Calculations on the (100) surface of TiNbSi2 (space group Immm) (7.1 Å film) with GGA-PBE yield a work function of 3.98 eV.